Within DD-r2SCANH, PbSnSr8O12 (space group R-3, No. 148) (uniaxially strained by +2% along [11-20]) is found to have a calculated lowest direct bandgap of 4.834 eV and a median optical transition energy of 11.00 eV.
Within EV93, Ag2LiPCl6 (space group R3, No. 146) (under biaxial strain of -3% in the (0001) plane) is found to have a calculated lowest direct bandgap of 3.079 eV.
Within HSE, GeSiO4 (space group Cmmm) is found to have a calculated lowest direct bandgap of 5.291 eV.
AlGa3In4As8 (space group P-4m2, No. 115) was studied in HSE, where its calculated lowest direct bandgap equals 0.864 eV.